Calculated properties

| Crystal | Functional | Remark | Result |
|---|---|---|---|
| GaAs0.6875P0.3125/Hg0.1875Zn0.375Mg0.4375S0.4375Se0.5625 heterostructure, (110) orientation, at the in-plane lattice constant of GaAs | HSE06+SOC | - | Ev(GaAs0.6875P0.3125) - Ev(Hg0.1875Zn0.375Mg0.4375S0.4375Se0.5625) 1.07 eV; computed bandgap of GaAs0.6875P0.3125 1.50 eV; computed bandgap of Hg0.1875Zn0.375Mg0.4375S0.4375Se0.5625 2.32 eV |
| LaAl0.5Sc0.5O3/KNbO3 on La0.5Bi0.5Al0.5Sc0.5O3(001) | a dielectric-dependent hybrid+SOC | - | Ev(LaAl0.5Sc0.5O3) - Ev(KNbO3) -0.0578 eV; computed bandgap of LaAl0.5Sc0.5O3 6.43 eV; computed bandgap of KNbO3 2.97 eV |
| β-Al0.5In0.25Ga1.25O3/β-Al0.75In0.25GaO3 on β-Al0.5In0.25Ga1.25O3(−201) | a dielectric-dependent hybrid+SOC | this method failed a lab check: barrier for holes | Ev(β-Al0.5In0.25Ga1.25O3) - Ev(β-Al0.75In0.25GaO3) 0.0981 eV |
| lead hafnate/Sr0.5Pb0.5HfO3 heterostructure, (001) orientation, at the in-plane lattice constant of Ba0.5Ca0.5HfO3 | a dielectric-dependent hybrid+SOC | - | Ev(PbHfO3) - Ev(Sr0.5Pb0.5HfO3) -0.0503 eV; computed bandgap of PbHfO3 3.58 eV; computed bandgap of Sr0.5Pb0.5HfO3 4.23 eV |
| β-AlGaO3/β-In0.25Ga1.75O3 heterostructure, (−201) orientation, at the in-plane lattice constant of β-Ga2O3 | a dielectric-dependent hybrid+SOC | this method failed a lab check: barrier for holes | Ev(β-AlGaO3) - Ev(β-In0.25Ga1.75O3) -0.298 eV |
| Mg0.0625Cd0.0625Zn0.875O/zinc oxide heterostructure, (10−10) orientation, at the in-plane lattice constant of ZnO | HSE06+SOC | this method failed a lab check: barrier for holes | Ev(Mg0.0625Cd0.0625Zn0.875O) - Ev(ZnO) -0.0382 eV |
| Zn0.75Mg0.25Se/germanium heterostructure, (110) orientation, at the in-plane lattice constant of GaAs | HSE06+SOC | - | Ev(Zn0.75Mg0.25Se) - Ev(Ge) -1.71 eV; computed bandgap of Zn0.75Mg0.25Se 2.55 eV; computed bandgap of Ge 0.711 eV |
| In0.125Al0.875N/Al0.875Ga0.125N heterostructure, (10−10) orientation, at the in-plane lattice constant of In0.125Al0.875N | HSE06+SOC | this method failed a lab check: barrier for holes | Ev(In0.125Al0.875N) - Ev(Al0.875Ga0.125N) 0.189 eV |